| Crystal | Space group | Method | Result |
|---|---|---|---|
| hexagonal NbVCP | P6_3mc, no. 186 | r²SCAN | average volume per atom 12.3 Å3/atom |
| orthorhombic La2PdPtSn4 | Amm2, no. 38 | r²SCAN | average volume per atom 25.4 Å3/atom |
| Sc2IrAu | P4/mmm | r²SCAN | average QTAIM atomic volume of Sc 10.2 Å3; average QTAIM atomic volume of Ir 26.4 Å3; average QTAIM atomic volume of Au 24.9 Å3 |
| trigonal Ag7Ga2 | P-31m, no. 162 | r²SCAN | E_form 0.02 eV/atom |